Calculated properties

Formula; Space group; Theory; Result
Pb2NiIrO6; C2/m, no. 12; r2SCAN; "density 10.30 g/cm³; energy above competing phases 88 meV/atom; cohesive energy 4.49 eV/atom; states at Fermi level 0.19 per eV per atom"
Ba4Bi2O9; P321, no. 150; PBE; "density 6.65 g/cm³; energy above competing phases 0 meV/atom; cohesive energy 4.64 eV/atom"
Yb2MgI6; P-31m, no. 162; r2SCAN+rVV10; "density 5.53 g/cm³; energy above competing phases 13 meV/atom; cohesive energy 3.23 eV/atom"
HgSc2Se4; P2/m; r2SCAN+rVV10; "density 5.59 g/cm³; energy above competing phases 91 meV/atom; cohesive energy 4.25 eV/atom"